Relaxed structures from a DFT study of the aqueous equilibrium [Cr(C3H2O4)(H2O)4]⁺ ⇌ [Cr(C3H2O4)(OH)(H2O)3] + H⁺; ligand, in any protonation state: malonate

They can include metastable forms and fragments. Learned potentials proposed many of the starting structures.

A dissolved species (3 C, 1 Cr, 9 H and 8 O atoms, quartet), relaxed in B3LYP-D4 in a continuum of water:
21
pbc="F F F"
Cr 0.207 -0.594 0.409
O -1.458 0.316 0.038
C -1.631 1.466 -0.535
O -2.757 1.902 -0.799
C -0.398 2.305 -0.845
C 0.79 1.575 -1.459
O 1.118 0.424 -0.967
O 1.427 2.102 -2.378
H -0.678 3.153 -1.479
H -0.046 2.708 0.123
O 1.928 -1.733 0.625
O -0.703 -1.891 1.75
O -0.359 -2.026 -1.037
O 0.72 0.496 1.851
H 0.138 1.258 1.984
H -1.445 -2.42 1.411
H -0.977 -1.696 -1.71
H 2.014 -2.205 1.472
H -1.019 -1.468 2.566
H 0.374 -2.433 -1.529
H 2.758 -1.241 0.509

A dissolved species (3 C, 1 Cr, 11 H and 9 O atoms, quartet), relaxed in B3LYP-D4 in a continuum of water:
24
pbc="F F F"
Cr 0.539 0.931 -0.815
O 0.457 -0.929 -0.095
C -0.577 -1.696 -0.039
O -1.452 -1.737 -0.931
C -0.732 -2.502 1.224
C -1.309 -1.661 2.387
O -1.577 -2.277 3.44
O -1.481 -0.412 2.224
H 0.249 -2.88 1.552
H -1.398 -3.36 1.06
O 0.716 2.694 -1.432
O -0.917 1.383 0.484
O 1.991 0.353 -2.144
O 1.993 1.266 0.595
O -0.848 0.431 -2.199
H -0.056 3.254 -1.26
H -1.58 1.062 -2.288
H -1.121 0.647 1.168
H 1.903 0.756 1.418
H 2.583 -0.358 -1.843
H -0.809 2.215 0.972
H 2.098 2.196 0.858
H 2.567 1.068 -2.466
H -1.238 -0.445 -1.872

A dissolved species (3 C, 1 Cr, 9 H and 8 O atoms, quartet), relaxed in B3LYP-D4 in a continuum of water:
21
pbc="F F F"
Cr 0.228 -0.556 0.328
O -1.448 0.399 0.172
C -1.657 1.575 -0.331
O -2.793 2.053 -0.428
C -0.448 2.389 -0.774
C 0.616 1.64 -1.565
O 0.97 0.467 -1.148
O 1.135 2.168 -2.555
H -0.779 3.268 -1.336
H 0.044 2.743 0.15
O 1.984 -1.663 0.425
O -0.621 -1.874 1.697
O -0.456 -1.951 -1.099
O 0.927 0.493 1.716
H 0.378 1.259 1.94
H -1.577 -2.023 1.596
H -0.223 -2.883 -0.947
H 2.502 -1.527 1.236
H -0.492 -1.595 2.62
H -0.192 -1.758 -2.014
H 1.901 -2.625 0.317

A dissolved species (3 C, 1 Cr, 9 H and 8 O atoms, quartet), relaxed in B3LYP-D4 in a continuum of water:
21
pbc="F F F"
Cr -0.099 -0.253 -0.588
O 0.658 -0.888 1.085
C 0.56 -0.359 2.262
O 1.132 -0.84 3.247
C -0.321 0.873 2.421
C -0.185 1.941 1.344
O -0.139 1.556 0.108
O -0.154 3.136 1.658
H -1.366 0.516 2.376
H -0.161 1.32 3.408
O -1.887 -0.661 -0.199
O 1.87 0.096 -1.267
O -0.676 0.474 -2.451
O 0.075 -2.169 -1.37
H -2.353 0.044 0.275
H 2.55 0.003 -0.58
H -1.497 0.087 -2.801
H -0.773 -2.604 -1.562
H -0.028 0.432 -3.174
H 0.614 -2.27 -2.173
H 2.182 -0.435 -2.019

A dissolved species with 12 outer waters (3 C, 1 Cr, 33 H and 20 O atoms, quartet), relaxed in B3LYP-D4 in a continuum of water:
57
pbc="F F F"
Cr 0.33 0.163 -0.1
O -0.999 1.463 -0.752
C -0.807 2.614 -1.305
O -1.737 3.257 -1.816
C 0.594 3.202 -1.292
C 1.703 2.238 -1.678
O 1.708 1.074 -1.139
O 2.588 2.594 -2.476
H 0.627 4.092 -1.929
H 0.796 3.512 -0.252
O 1.794 -1.169 0.337
O -1.144 -0.873 0.831
O -0.055 -1.03 -1.771
O 0.68 1.127 1.514
H -0.134 1.552 1.852
H -1.346 -1.77 0.481
H -0.629 -0.63 -2.492
H 1.697 -1.868 1.055
H -1.241 -0.884 1.821
H 0.802 -1.317 -2.177
H 2.193 -1.573 -0.467
O -3.662 1.504 -2.69
H -4.027 1.123 -1.875
H -3.051 2.206 -2.355
O 2.489 -1.759 -2.267
H 2.764 -2.579 -2.702
H 3.056 -1.036 -2.645
O -3.5 1.24 0.415
H -3.629 0.306 0.64
H -2.645 1.252 -0.074
O -1.878 1.945 2.688
H -2.498 1.803 1.941
H -1.83 1.064 3.112
O -1.591 -0.016 -3.659
H -2.383 0.472 -3.315
H -1.945 -0.695 -4.254
O 2.804 2.772 1.586
H 2.006 2.176 1.557
H 3.012 2.859 2.527
O 1.256 -0.378 3.616
H 1.75 0.125 4.279
H 1.127 0.229 2.824
O 1.607 -2.81 2.36
H 1.482 -2.057 2.979
H 0.741 -3.282 2.311
O -1.403 -0.731 3.493
H -0.452 -0.689 3.765
H -1.817 -1.432 4.019
O -0.735 -4.2 1.952
H -0.961 -3.905 1.044
H -1.473 -3.895 2.501
O 3.951 0.309 -3.285
H 3.521 1.144 -2.974
H 4.849 0.339 -2.922
O -1.323 -3.204 -0.606
H -2.172 -3.4 -1.03
H -0.86 -2.575 -1.206
